First-principles data

HSE06 predicts that Ru2Rh (P63/mmc) has a theoretical energy band gap of 0.00 eV. HSE06 gives Hf₂GeN (P6₃/mmc, No. 194) (-1.2% biaxial strain in the (0001) plane) a theoretical energy band gap of 0.00 eV. HSE06 predicts that Mn₂Ge (manganese germanide) (P6₃/mmc, No. 194) (-0.5% biaxial strain in the (0001) plane) has a theoretical energy band gap of 0.00 eV. HISS gives Ti₃Ta₃Si₄ (titanium tantalum silicide) (Amm2, No. 38) a theoretical energy band gap of 0.00 eV.